Simulation summary

Within r2SCAN+rVV10, β-InSe (P63/mmc) is found to have an average on-site harmonic force constant for indium of 127 N/m and an average on-site harmonic force constant for selenium of 113 N/m.
Free holes in Ag₉GaS₆ (P1, No. 1) was studied in r2SCAN with spin–orbit coupling (remark: The undoped crystal's own electrons and holes change the coefficient by 10 μV/K or more up to 10¹⁹ per cm³ at 600 K and up to 10²⁰ at 900 K, and the second set's often at heavier doping and lower temperature too. Those values, of which some even have their sign reversed, hang on the gap, and on giving electrons and holes the same relaxation time. r2SCAN usually makes a gap too narrow. HSE06 gives these bands a gap of 0.89 eV), where its Seebeck coefficient (1e+18 cm⁻³ doping, 600 K) equals -185 μV K⁻¹, its Seebeck coefficient (1e+19 cm⁻³ doping, 600 K) equals 393 μV K⁻¹, its Seebeck coefficient (1e+20 cm⁻³ doping, 600 K) equals 297 μV K⁻¹ and its Seebeck coefficient (1e+21 cm⁻³ doping, 600 K) equals 133 μV K⁻¹.
Within r2SCAN with spin–orbit coupling, PtTi₃S₈ (R-3m, No. 166) (remark: The undoped crystal's own electrons and holes change the coefficient by 10 μV/K or more up to 10¹⁹ per cm³ at 600 K and up to 10²⁰ at 900 K, and the second set's often at heavier doping and lower temperature too. Those values hang on the gap, and on giving electrons and holes the same relaxation time. r2SCAN usually makes a gap too narrow. HSE06 gives these bands a gap of 0.74 eV) is found to have an intrinsic a-axis conductivity normalised by the relaxation time τ at 300 K of 0.015 ×10¹⁸ per Ω m s, an intrinsic a-axis conductivity normalised by the relaxation time τ at 600 K of 0.68 ×10¹⁸ per Ω m s, an intrinsic a-axis conductivity normalised by the relaxation time τ at 900 K of 3.4 ×10¹⁸ per Ω m s, an intrinsic σ/τ along c at 300 K of 0.0014 ×10¹⁸ per Ω m s, an intrinsic σ/τ along c at 600 K of 0.058 ×10¹⁸ per Ω m s and an intrinsic σ/τ along c at 900 K of 0.30 ×10¹⁸ per Ω m s.
Within r2SCAN meta-GGA, CsNaTiO₃ (Cmcm, No. 63) is found to have a calculated direct gap Eg^dir of 4.00 eV.
ZnGeO₃ (Pnma, No. 62) was studied in r2SCAN meta-GGA, where its constant-volume specific heat capacity at 298 K equals 0.501 J/(g K).
Within r2SCAN+rVV10, GeSeS (P2₁/c, No. 14) (at 300 K) is found to have a κL along a of 1.2 W/(m K), a lattice thermal conductivity along [010] of 2.3 W/(m K) and a phonon thermal conductivity parallel to c of 4.1 W/(m K).
Within r2SCAN with spin–orbit coupling, free holes in Sr₃CaO₄ (Pm-3m, No. 221) is found to have a Seebeck coefficient (1e+18 cm⁻³ doping, 900 K) of 903 μV K⁻¹, a Seebeck coefficient (1e+19 cm⁻³ doping, 900 K) of 705 μV K⁻¹, a Seebeck coefficient (1e+20 cm⁻³ doping, 900 K) of 507 μV K⁻¹ and a Seebeck coefficient (1e+21 cm⁻³ doping, 900 K) of 313 μV K⁻¹.
Free holes in HoAgSn (P6₃mc, No. 186) was studied in HSE06 hybrid DFT, where its Seebeck coefficient (1e+18 cm⁻³ doping, 900 K) equals -26 μV K⁻¹, its Seebeck coefficient (1e+19 cm⁻³ doping, 900 K) equals -26 μV K⁻¹, its Seebeck coefficient (1e+20 cm⁻³ doping, 900 K) equals -24 μV K⁻¹ and its Seebeck coefficient (1e+21 cm⁻³ doping, 900 K) equals 15 μV K⁻¹.